homogeneous gas reaction SiH₃N(CH₃)₂ + CF₃ → SiH₃N(CH₂)(CH₃) + CHF₃ (abstraction route) by ωB97X-D3(BJ) → r(C–H) of the reacting bond in the first reactant 1.11 angstrom, MBO(C–H) for the reacting bond in the first reactant 0.96, q(C) at the reaction center of reactant 1 (Hirshfeld) -0.06 e
bare AlN(112̄0), reaction B(C2H5)3(g) → B(C2H5)2* + C2H5* (dissociative adsorption; B(C2H5)2 goes to the N atom and C2H5 to the Al atom) at two bonded surface atoms (bare Al and bare N), cell area 1.07 nm² by r2SCAN+rVV10 (remark: not checked against measurements) → E(pre-reaction complex) − E(surface) − E(gas-phase reactant) -2.22 eV, relative energy of the product (non-interacting reactants taken as zero) -2.11 eV
BN in F4̄3m, magnesium incorporated on the boron sublattice complexed with a vacancy on the boron sublattice, q = -1, S = 1/2, approximately C1 symmetry by DD-PBE0 on HSE06 geometries (remark: the ground state is unsure) → total spin population on the B atoms -0.01 electrons, total spin population on the Mg atoms 0.00 electrons, total spin population on the N atoms 1.01 electrons
wurtzite ZnO in P63mc, N on O's site next to S on O's site, in its lowest form at each charge by DD-r2SCAN (remark: not checked against measurements) → lowest eigenvalue of the elastic dipole tensor in charge state 0 (positive for lattice expansion) 10.1 eV, second-largest principal component of the elastic dipole tensor for charge state 0 (positive if the defect expands the lattice) 14.1 eV, largest eigenvalue of the defect force-dipole tensor at charge 0 (positive when the defect expands the lattice) 14.5 eV
BP (F-43m) with Si on 1.56% of the P sites (6.7×10²⁰ cm⁻³), periodic array of neutral dopants, at the undoped r2SCAN lattice, no spin-orbit coupling by DFT-r2SCAN (remark: not checked against measurements) → free-hole density normalized to the dopant density (p/N_dop) 1
gaseous MgH(NiPr2), name: (diisopropylamido)hydridomagnesium by ωB97M-V without VV10//ωB97X-D3(BJ) (remark: not checked against measurements) → static electronic polarizability (α_xx + α_yy + α_zz)/3 16.9 Å³
cubic diamond (C), substitutional aluminum atom complexed with a substitutional germanium atom, charge +1, atom: Al with 9 C at 1.77 to 2.18 Å and 1 Ge at 2.25 Å, part of the defect by HSE06 ΔSCF on r2SCAN geometries (remark: such values missed their lab check, which had only other elements; one k-point can split like atoms by about 0.3 eV) → Al 2p BE shift referenced to the aluminum-on-carbon defect with charge -1 5.20 eV
amorphous In-Ga-Zn oxide (In:Ga:Zn = 2:1:3), O atom (bonded to 2 In and 1 Zn; 3.58 Å from the defect) at an O vacancy (charge 0; the missing O was bonded to 2 In, 1 Ga and 1 Zn; nearest metals In at 1.7 Å, Zn at 1.9 Å, Ga at 2.1 Å, In at 2.7 Å and Zn at 3.7 Å) by HSE06 on r2SCAN geometries (remark: such values missed their lab check; a learned potential made the glass) → ¹⁷O quadrupolar coupling constant C_Q 5.14 MHz
H-terminated Si(110) (one H per surface Si atom), etch step H2O2(g) → H2O (near the surface, with no covalent bond to it) + O (on the site's own Si and its neighbour H), with the surface's Si-H parted (the first reaction of H2O2 near the Si-Si back bond of (*Si)(*SiH)2SiH), cell area 1.25 nm² by RPBE//r2SCAN+rVV10 (remark: r2SCAN+rVV10 missed its lab check on barriers; another bond may react more easily) → intrinsic activation barrier (referenced to the adsorbed reactants) 0.84 eV, E(TS) − E(separated reactants) 0.92 eV, E_a,rev 4.74 eV, overall activation energy (maximum energy increase from any state to any subsequent state) 0.92 eV
2×1-reconstructed Si₀.₅Ge₀.₅(100) with one H on each dimer atom, modified by H-to-Cl replacement at 6.5 per nm², recoil ejection of SiCl from the surface, 1.22 nm² cell, 0 K, initial velocity along the outward normal given to the whole SiCl unit, which is anchored by 3 Si-Ge bonds and whose Si sits 2.03 Å below the top atom by RPBE on r2SCAN geometries (remark: not checked against measurements) → E_removal (neutral SiCl to infinite separation, unrelaxed) 4.58 eV
reaction WOF₄(g) + Si₂Cl₆(g) → WO(SiCl₃)F₃(g) + SiCl₃F(g) by transition-state theory with Eckart tunneling on ωB97M-V//ωB97X-D3(BJ) (remark: not checked against measurements) → log10 per-collision reaction probability (HPL, 100 °C) -28.8, log10 per-collision reaction probability (HPL, 200 °C) -24.0, log10 per-collision reaction probability (HPL, 300 °C) -20.8, log10 per-collision reaction probability (HPL, 400 °C) -18.6
Ta3N5 in Cmcm, Au on Ta's site, on the 8f site with 6 N neighbours at a mean 2.09 Å by r2SCAN with HSE06 band edges (remark: spin-orbit coupling matters here, and is left out; less sure for a partly filled d or f shell) → trap level E_t − E_v (0/2−) 1.31 eV, trap depth E_c − E_t (0/2−) 0.96 eV, trap level E_t − E_v (2−/4−) 1.50 eV, trap depth E_c − E_t (2−/4−) 0.77 eV
amorphous In-Ga-Zn oxide (In:Ga:Zn = 1:4:1), O atom (neighbours Ga at 1.86 Å (which has 4 O), Ga at 1.88 Å (4 O), Ga at 1.89 Å (5 O)), defect-free, quenched sample 4, 1 eV broadening, energy scale calibrated to ZnO's measured peak by LAK with a full core hole on r2SCAN geometries (remark: not checked against measurements; a learned potential made the glass) → O K-edge XANES peak height (absolute cross section, peak 1 of 2) 1.03 Mb, peak absorption cross section at the oxygen K edge (2nd peak out of 2) 0.95 Mb
(100)-oriented β-ZrF₄ surface, reaction Zr(N2H4)* + 4 F* → Zr vacancy + ZrF4(N2H4)(g) at a top Zr atom (originally bonded to 6 F), 1.54 nm² supercell by HSE06-D3(BJ)//r2SCAN+rVV10 (remark: not checked against measurements; a state may be metastable) → E_des of the etch product 3.84 eV
amorphous InGaO_x (In/Ga = 1/1), O atom (bonded to 2 In and 1 Ga; 2.66 Å from the defect) at an O vacancy with one H 2.5 Å away (charge -1; as H on metal; the missing O was bonded to 3 In; the metals nearest to the vacant site are In at 1.6 Å, In at 1.9 Å, In at 2.2 Å, Ga at 3.2 Å and In at 3.5 Å) by DFT-r2SCAN (remark: not checked against measurements; a learned potential made the glass; metals trap two of the electrons, and in HSE06 such forms are almost never as stable as charge +1; without the cell's charged background, about 0.2 eV higher per unit of positive charge; with the core hole its sign may differ) → initial-state ΔBE(O 1s) vs. the O mean in the defect-free film -0.41 eV, initial-state O 1s core-level shift (CLS) from the same atom's binding energy in the pristine structure 0.05 eV
amorphous SiO₂ surface with OH at an areal density of 4.1 nm⁻², surface O atom (bonded to Si, and to Nb of the adsorbate; 0.5 Å below the adsorbate-free surface's top heavy atom) beside the adsorbed product of the step O-H* + O-NbF4* → (O)2NbF3* + HF (earlier: NbF5 monomer binds at O-H and loses F as HF), surface coverage 0.69 nm⁻² by r2SCAN+rVV10 (remark: one small patch, and a learned potential made the glass; the surface is metastable, as it has a lower form; the product may have lower forms) → length of the O–Si bond 1.62 angstrom, r(O_surf–Nb_ads) 1.88 angstrom
m-ZrO₂, silicon incorporated on the zirconium sublattice complexed with silicon incorporated on the zirconium sublattice, q = +1, S = 1/2, approximately C1 symmetry by r2SCAN on HSE06 geometries → total spin population on the O atoms 1.02 electrons, total spin population on the Si atoms -0.01 electrons, total spin population on the Zr atoms -0.02 electrons
amorphous InZnO_x (In/Zn = 1/2), O atom (bonded to 1 In and 3 Zn; 3.09 Å from the defect) at an O vacancy (charge 0; the missing O was bonded to 3 In and 2 Zn; nearest metals Zn at 1.6 Å, In at 1.9 Å, In at 2.4 Å, Zn at 2.4 Å and In at 2.7 Å) by HSE06 on r2SCAN geometries (remark: such values missed their lab check; a learned potential made the glass; includes a lasting rearrangement of the glass) → ¹⁷O quadrupolar coupling constant C_Q -1.90 MHz
amorphous In-Ga-Zn oxide (In:Ga:Zn = 5:1:6), O atom (bonded to 1 In and 3 Zn; 3.48 Å from the defect) at an O vacancy (charge +2; the missing O was bonded to 1 In, 1 Ga and 2 Zn; nearest metals Zn at 1.9 Å, Zn at 2.2 Å, Ga at 2.4 Å, In at 2.6 Å and Zn at 3.1 Å) by LAK on r2SCAN geometries (remark: such values missed their lab check; a learned potential made the glass) → ¹⁷O quadrupolar coupling constant C_Q 1.28 MHz
bare a-InGaZnO₄ surface, F atom (bonded to C; F-C 1.33 Å; one of 3 alike) of intact adsorbed hexafluoroacetylacetone (enol), surface coverage 0.86 nm⁻² by r2SCAN ΔSCF on r2SCAN+rVV10 geometries (remark: not checked against measurements; one small patch, and a learned potential made the glass; at best metastable, as a reacted form is lower; a bond of the surface opens) → core-level F 1s binding-energy shift (relative to F bonded to C in gaseous Hhfac, F-C 1.35 Å) -0.27 eV, initial-state part of the F 1s shift (relative to F bonded to C in gaseous Hhfac, F-C 1.35 Å) 0.51 eV, final-state (screening) part of the F 1s shift (relative to F bonded to C in gaseous Hhfac, F-C 1.35 Å) -0.78 eV
niobium carbide (NbC) in Fm3̄m, nitrogen at an interstitial site, lowest-energy site, N coordinated by 1 C by DFT-r2SCAN → lowest of the three local vibrational mode energies of N (host atoms fixed) 81 meV, N LVM energy (middle of 3 modes, fixed host) 81 meV, highest N vibrational frequency ħω in the rigid-lattice approximation 116 meV
a-In–Ga–Zn–O with cation ratio In:Ga:Zn = 1:3:6, O atom (bonded to 2 Ga and 1 Zn; 2.84 Å from the defect) at interstitial H (charge -1; as H on metal; nearest metals Zn at 1.6 Å, In at 2.2 Å, Zn at 2.6 Å, Ga at 2.7 Å and Ga at 3.1 Å) by HSE06 on r2SCAN geometries (remark: such values missed their lab check; a learned potential made the glass; usually not the lowest form at this charge; includes a lasting rearrangement of the glass) → ¹⁷O quadrupolar coupling constant C_Q 5.78 MHz
Cu2Al3 in P-3m1, free-standing 1.16 nm diameter [2-1-10] nanowire, 30 atoms per repeat, as Al18Cu12 by RPBE on rescaled r2SCAN geometries (remark: functionals differ widely on its moments) → maximum atomic magnetic moment 0.00 Bohr magnetons
amorphous InZnO_x (In/Zn = 2/1), O atom (bonded to 4 In; 2.58 Å from the defect) at an O vacancy holding two H (charge 0; as two H on metals; the missing O was bonded to 4 In; nearest metals In at 1.9 Å, In at 2.1 Å, In at 2.4 Å, In at 2.6 Å and In at 3.4 Å) by DFT-r2SCAN (remark: not checked against measurements; a learned potential made the glass; with the core hole its sign may differ) → initial-state ΔBE(O 1s) vs. the O mean in the defect-free film 0.25 eV, initial-state O 1s core-level shift (CLS) from the same atom's binding energy in the pristine structure -0.40 eV
(111)-oriented CaTiO₃/CaHfO₃ perovskite superlattice, stress-free P21/c phase, 3/1 cation-plane repeat, referred to the pseudocubic cell with a ≤ b ≤ c by PBEsol on r2SCAN+rVV10 geometries (remark: this method missed its lab check) → ε_∞ along a 5.73, high-frequency dielectric constant along b 5.74, electronic (ion-clamped) permittivity along c 5.74
Mg3CdTe4 in P-43m, interstitial Pd, an ordered alloy by r2SCAN+rVV10 with HSE06 band edges (remark: a lower state may be missing) → highest thermodynamically stable charge state 1 e, lowest stable charge state q 0.00 e
MgZnO2 (Pmc21) with Zr on 6.25% of the Mg sites (1.3×10²¹ cm⁻³), ordered alloy, periodic array of neutral dopants, at the undoped r2SCAN lattice, no spin-orbit coupling by HSE06 on r2SCAN geometries (remark: not checked against measurements) → lowest Zr d-level centroid in the CB, E − E_VBM 6.26 eV, minimum energy of the lowest Zr d level in the CB, measured from the valence band maximum 6.07 eV, maximum energy of the lowest Zr d-derived band within the conduction band above E_VBM 6.31 eV, filling fraction of the lowest-lying Zr d state in the conduction band 0.0 %, Zr weight of the lowest Zr d level in the conduction band 68 %
Ir(acac)2(ads) + O(ads) → Ir(acac)(ads) + CH₃C(O)₂CHC(CH₃)O(ads) on Ir(100), acac: acetylacetonate by harmonic transition-state theory on optB88-vdW//rev-vdW-DF2 (remark: the same calculation in rev-vdW-DF2 missed its lab check on barriers; the saddle is only one stage's, and another may be higher; the barrier may be too low, as DFT didn't follow the whole path; the barrier may be far too high, as the path may not begin at the reactant's lowest pose; DFT didn't follow the whole path; the saddle is mainly another motion than the bond's breaking) → log10 of the forward reaction rate per site in s⁻¹ at unit coverages and 200 °C -1.0, log10 of the forward reaction rate per site in s⁻¹ at unit coverages and 300 °C 1.4, log10 of the forward reaction rate per site in s⁻¹ at unit coverages and 400 °C 3.0, base-10 logarithm of the per-site reverse rate constant in s⁻¹ at 300 °C and unit coverages 4.1
gas-phase reaction Pt(PF3)3 → Pt(PF3)2 + PF3 by ωB97M-V//PBE0-D3(BJ) (remark: not checked against measurements) → ΔG (500 K, 1 bar) 40 kJ mol⁻¹, ΔG (700 K, 1 bar) 3 kJ mol⁻¹
CH₂CHCH(ads) → CHCHCH(ads) + H(ads) on C54-TiSi₂(131) (Si/Ti termination, a < b < c) by harmonic transition-state theory on rev-vdW-DF2 (remark: this method missed its lab check on barriers) → log₁₀ of the forward rate constant k_f (s⁻¹) at 200 °C 6.5, log₁₀ of the forward rate constant k_f (s⁻¹) at 300 °C 7.5, log₁₀ of the forward rate constant k_f (s⁻¹) at 400 °C 8.3, base-10 logarithm of the per-site reverse rate constant in s⁻¹ at 300 °C and unit coverages 8.0
cobalt silicide (CoSi₂) in Fm3̄m, brittle cleavage along a (111) sheet of Ta solutes occupying Co lattice sites, fluorite-type structure, 2.05 Ta per nm² (1 per 4 primitive surface cells), charge-neutral cell, cleaved between atomic planes 1.53 Å apart, Si-terminated on both sides by r2SCAN+rVV10 on r2SCAN geometries (remark: not checked against measurements) → change in rigid work of separation per Ta atom relative to the pure crystal -0.45 eV, critical stress σ_c for rigid cleavage, estimated at the r²SCAN peak-stress opening 30.5 GPa, peak traction change Δσ_max/σ_max,0 relative to the pure crystal (estimated at the r²SCAN peak opening) -4.3 %
bare InP(110), Ti atom (in C6H18N3Ti; bonded to 3 N, and to P of the surface) of the adsorbed product of the step Ti(NMe2)4 → Ti(NMe2)3* + NMe2*, coverage 0.68 per nm² by HSE06 ΔSCF on r2SCAN+rVV10 geometries (remark: its lab check passed, but had no case like this; its calibration, in a metal, may not carry over; the product may have lower forms; less sure, as electrons probably drifted into a level that the hole pulls down; less sure for a transition metal in a compound) → Ti 2p3/2 core-level binding energy (CLBE, from the surface's pre-adsorption vacuum level, aligned to one measured peak) 460.80 eV